- Pd2Si (Fm-3m): LDA bulk modulus B0 195 GPa
- Pb2SnTiO6 (No. 99): PBEsol minimum optical phonon frequency ω_min at the Γ point (imaginary modes negative) -90.92 1/cm, average high-frequency dielectric constant 6.767, isotropically averaged refractive index n(λ → ∞) 2.601, double refraction (ne − no) -0.074
- ordered Mg0.75Zn0.25SiP2 (No. 1): PBE0 calculated E_gap 3.1 eV
- Ru (Fm-3m): r2SCAN near-Fermi-level density of states (DOS, window half-width ≈ 0.2 eV) 1.011 states/eV per atom, average Fermi velocity 7.186 10⁵ m/s
- Ir11Ni (No. 187): GFN1-xTB (tight binding) (remark: without LO-TO splitting) highest phonon wavenumber at q = 0 (without LO–TO splitting) 125 1/cm
- Sn2GeSiO8 (Cmm2), -3% uniaxial strain along [001]: PBEsol energy relative to the unstrained structure 12.56 meV/atom, uniaxial stress σ (positive in tension) -13.07 GPa
- CsCl-type HfOs: rSCAN near-Fermi-level density of states (DOS, window half-width ≈ 0.2 eV) 0.124 states/eV per atom
- boron nitride (BN) (No. 187), (0001) in-plane biaxial strain of +1%: GFN1-xTB (tight binding) minimum optical phonon frequency ω_min at the Γ point (imaginary modes negative) 12.22 1/cm
- GeSb2Se4, two-dimensional structure, isotropic in-plane strain of +1.6%: r2SCAN+rVV10 (remark: doubtful) electron affinity χ 5.0 eV
- ordered Zr0.5Hf0.5O2 (No. 123): r2SCAN ΔEf -3.7 eV/atom
- Sn3SSe5, sheet, +1% biaxial strain in its plane: r2SCAN (remark: doubtful) CBM effective mass 0.34 m₀
- GaAlSe3 (No. 8): PW91 atomic volume 23 A^3/atom
- sudburyite (PdSb) (P63/mmc): PBEsol near-Fermi-level density of states (DOS, window half-width ≈ 0.2 eV) 0.461 states/eV per atom, average Fermi velocity 7.578 10⁵ m/s, direction-averaged ωp 6.780 eV, bare in-plane plasma frequency ωp,ab 6.853 eV, free-carrier plasma energy in the c direction 6.632 eV, product of resistivity and electron mean free path, averaged over directions 10.14 10⁻¹⁶ Ω m²
- Ta4NbVC2N4 (No. 156): PBE lattice parameter a 2.962 Å, lattice constant c 17.06 Å, theoretical density 12.14 g/cm^3, average nearest-neighbour interatomic distance 2.204 Å
- PbSnSe2 (R-3m): AM05 atomic volume 27 A^3/atom
- Cd3PbS4 (No. 221): PET-OMAD-S (machine-learned potential) ΔEf -0.5 eV/atom